{"formula": "orthorhombic BaY2O4 (barium yttrium oxide)", "sg": "Pnma", "xc": "hybrid DFT (HSE06)", "lattice thermal conductivity in HSE06 at 300 K in the best direction [W/(m K)]": 8.14}